- Fe6RuIr intermetallic (P-6m2, #187), superlattice with 1/1 periodicity: r2SCAN mass per unit volume 11.92 g/cc, mean NN distance 2.437 Å, lattice parameter a 5.047 Å, cell length c 3.967 Å, average bond length from Ir to its 12 closest atoms 2.513 Å, average bond length from Ru to its 12 closest atoms 2.510 Å
- Cr3Si-type V3Pt: HSE06 formation energy from the elements -0.53 eV per atom
- AuAlZn (P4/nmm), 3 + 3 superlattice: PBEsol formation energy from the elements -0.28 eV per atom
- indium gallium selenide InGaSe2, 2D slab, bilayer, one layer rotated by 180°, Se directly above Se: HSE06+D3(BJ) (remark: doubtful) E_vac − E_VBM 5.97 eV
- TiMoS2TeSe (P3m1), 1 + 1 superlattice: HSE06 electronic density of states near the Fermi level (within about 0.4 eV) 0.243 states/eV per atom
- NiAgIn4 intermetallic (P4/nbm, #125), superlattice with 1/1 periodicity: AM05 calculated bandgap 0.00 eV
- ruthenium tungsten oxide RuWO4 (P-42_1m, #113), superlattice with 2/2 periodicity: r2SCAN polycrystalline shear modulus in the Voigt-Reuss-Hill approximation 105.6 GPa, polycrystalline Young's modulus (Hill) 281.4 GPa, νH 0.333, isotropic aggregate VP 6.894 km s⁻¹, transverse elastic wave velocity in the polycrystal 3.453 km s⁻¹, elastic Debye temperature θD 520.0 K
- 2H-ScCuO2 (P6_3/mmc, #194): PBEsol calculated bandgap 2.35 eV [measured: ScCuO2 (phase not stated): optical gap 3.3 eV]